{"formula": "adsorbed Ti monomer on Mo(110) stretched biaxially by 3%", "xc": "r2SCAN+rVV10", "shortest distance to an Mo atom at the transition state of the lowest-barrier hop [angstrom]": 2.46, "adatom z coordinate at the saddle point of the easiest hop, with the clean surface's topmost atom at z = 0 [angstrom]": 1.93, "Bader charge at the transition state of the lowest-barrier hop [e]": 0.74, "magnitude of the adatom's Hirshfeld spin moment at the transition state of the lowest-barrier hop [μB]": 1.14}